1. the aqueous conversion of [Cu(C10H8N2)(H2O)2]⁺ (distorted tetrahedral, singlet, ligand bound by 2 ring N) to [Cu(C10H8N2)(H2O)]⁺ (trigonal planar, singlet, ligand bound by 2 ring N), balanced by liquid water; ligand, in any protonation state: 2,2′-bipyridine: LC-ωPBE-D3(BJ)/SMD//B3LYP-D4 with no outer waters (remark: not checked against measurements) Gibbs energy change under standard-state conditions at 25 °C -8.6 kJ mol⁻¹
2. fluorite CaF2, V(Ca), total magnetic moment 1 μB for q = -1 and 0 μB for q = -2: HSE06 (remark: such values missed their lab check) structural relaxation energy of the q = -1 state from the atomic positions of the q = -2 state 1.43 eV, structural relaxation energy of the q = -2 state from the atomic positions of the q = -1 state 3.64 eV
3. an N vacancy near the interface of pseudomorphic Al0.5Ga0.5N on GaN(0001), 6.0 Å into the Al0.5Ga0.5N from interface 1, the Ga face, (0001), of GaN against Al0.5Ga0.5N, at a site bonded to 2 Al + 2 Ga: HSE06 (remark: one site in one model) net spin magnetic moment in charge state +3 0.00 Bohr magnetons, smallest Ga-Ga interatomic distance across the vacant site (charge state +3) 3.88 angstrom
4. gas-phase protolysis Mo((CH3)3CN)2Cl2 + CH3OH → Mo((CH3)3CN)2(CH3O)Cl + HCl: PW6B95-D3(BJ)//ωB97X-D3(BJ) (remark: the same calculation in ωB97M-V missed its lab check on activation energies; the saddle lies below the separated products) ΔH‡ (298 K, singlet path, vs. separated reactants) 33.6 kJ mol⁻¹
5. (0001) face of hexagonal-phase La2O3 after hydroxylation, with OH at an areal density of 10.0 nm⁻², surface O atom (bonded to 3 La, and to Al of the adsorbate; 0.8 Å below the adsorbate-free surface's top heavy atom) beside the adsorbed product of the step O-AlMe2* + H2O → O-AlMe(OH)* + CH4 (earlier: AlMe3 monomer binds at O-H and loses Me as CH4), adsorbate coverage of 0.83 per nm²: r2SCAN ΔSCF on r2SCAN+rVV10 geometries (remark: its lab check passed, but had no case like this; one of several forms of this termination; the surface is metastable, as it has a lower form; the substrate's O line converged slowly; the product may have lower forms; a little less sure, as it converged slowly) oxygen 1s core-electron binding energy shift (ΔCEBE) from the same level in the substrate 0.78 eV, final-state (screening) contribution to the O 1s binding energy shift from the substrate line 0.65 eV
6. insertion reaction SiCl(CH3)3 + SiF2 → CH3Si(CH3)2SiClF2 in the gas phase: ωB97X-D3(BJ) reacting Si-Cl bond length in reactant 1 2.08 angstrom, Si-Cl Mayer BO (reacting bond, reactant 1) 1.09, Hirshfeld atomic charge on silicon in reactant 1 0.39 e
7. the reaction cyclo[C(CH3)N(CH3)SiHN(CH3)]* → cyclo[C(CH3)N(CH3)SiN(CH3)]* + H* on Ni/Si-terminated NiSi(010) (axes b < a < c): optB88-vdW//rev-vdW-DF2 (remark: not checked against measurements) reaction energy E_rxn, non-interacting separate adsorbates 0.16 eV
8. clean (0001) surface of ruthenium, band of the Al-C stretch of CH3 bonded to Al (one mode per cell) at the reacting site after the step AlMe2(OiPr) → AlMe(OiPr)* + Me*, cell covering 1.0 square nanometres: PBEsol (remark: the product may have lower forms) mean length of the bonds involved in the stretch 1.962 angstrom
9. β-Si3N4(0001) surface with 6.0 NH2/nm² and 6.0 NH/nm², reaction N-SiHCl2* + NH3 → N-SiHCl(NH2)* + HCl (co-reactant's ligand exchange; following N-H* + SiHCl3 → N-SiHCl2* + HCl; the grafted Si is bonded to one NH of the surface), cell cross-section 1.50 nm² parallel to the surface: RPBE//r2SCAN+rVV10 (remark: r2SCAN+rVV10 missed its lab check on barriers) Ea, largest rise from a local minimum to a saddle point 0.32 eV, transition-state energy relative to the separated reactants 0.58 eV
10. Q³ α-cristobalite SiO2(101) surface (4.9 SiOH nm⁻²), band of the bend of OH bonded to Si (mixed with the Si-O stretch of OH bonded to Si; the lower in wavenumber of 2 such; one mode per cell) at the reacting site after the step O-Hf(C5H5)(OH)2* + H2O → O-Hf(OH)3* + CpH (earlier: HfCp(NMe2)3 binds at O-H and loses NMe2 as HNMe2, then H2O replaces the grafted group's NMe2 with OH, releasing HNMe2 (twice)), cell covering 1.6 square nanometres: PBEsol (remark: such values missed their lab check in r2SCAN+rVV10; the product may have lower forms) harmonic wavenumber 988 1/cm
11. (OH + H)/Si(100)-(2×1) (one pair per dimer, all OH on one side of the row), Cl atom (bonded to Si of the surface) of reacted GeCl4 (split into Cl3Ge (on Si) and Cl (on Si)), adsorbate coverage of 0.85 per nm²: PBEsol ΔSCF on r2SCAN+rVV10 geometries (remark: not checked against measurements; the surface is metastable, as it has a lower form; includes a rearrangement of the slab; other products may be lower) Cl 2p3/2 core-electron binding energy shift (ΔCEBE) relative to Cl bound to Ge in an isolated GeCl4 molecule -2.86 eV
12. bcc Fe, Nb(Fe): PBEsol (remark: the same calculation in RPBE missed its lab check) V_rel 7.3 Å³, strain derivative of the formation energy under tensile biaxial strain in the (110) plane -127 meV/%, strain derivative of the defect formation energy under uniaxial tension along [100] -31 meV/%